DFT results

| Compound | System | Functional | Remark | Surface stress f_xx (x along the 5.01 Å cell edge, tensile > 0) [N/m] | Diagonal component of the surface stress tensor perpendicular to the 5.01 Å lattice vector (tension taken as positive) [N/m] | Magnitude of the surface shear stress along the 5.01 Å cell edge [N/m] |
|---|---|---|---|---|---|---|
| polar o-phase (Pca21) HfO2 (100) film with 6 layers of metal ions and vacuum on both sides | polar axis along c, 2 NH3 adsorbed on each surface per 25 Å² cell | r2SCAN+rVV10 | not checked against measurements; it may have no barrier to the lower form; only metastable | 0.02 | -1.76 | 2.29 |